Calculated properties

Task: estimate the r²SCAN+rVV10 result for SnGeBi2S5 (space group R3m).
Answer: calculated Eg 0.00 eV

Q: What does HSE06+D3(BJ) give for AuNO₂F₆ (space group P2/m)?
A: The calculated Eg is 4.34 eV.

Task: estimate the DFT (LDA) result for Mn₅Fe (space group P-62m) (shear strain of +3.38% between the [11-20] and [1-100] directions).
Answer: calculated Eg 0.00 eV

Q: What does hybrid DFT (HSE06) give for Ga₃AlSbP₂N (space group Pmm2)?
A: The calculated Eg is 0.00 eV.